[PET-OMAD-S (machine-learned potential)] KNaLiRhH6 (F-43m): enthalpy of formation = -0.37 eV per atom